Calculations on La-substituted rutile TiO$_{2}$ with interstitial lithium (16-f.u. supercell, 1 La_Ti, 1 Li_i) (most stable ordering identified (P1), optimized at zero stress, undistorted rutile axes labeled so that a ≤ b) with LDA (remark: the same calculation in r2SCAN+rVV10 missed its lab check; the rutile cell is partly reconstructed; the rutile cell can't hold a distortion that may lower it; undoped rutile TiO2 comes out much too soft) yield an a-axis soft-mode frequency of 117 cm-1, a soft-mode frequency along the b axis of 142 cm-1, a frequency of the soft mode polarized along c of 82 cm-1, a soft-mode fraction of the ionic dielectric constant along a of 0.12, a ratio of the soft-mode dielectric strength to the ionic permittivity along b of 0.14 and a fraction of the c-axis ionic permittivity due to the soft mode of 0.15.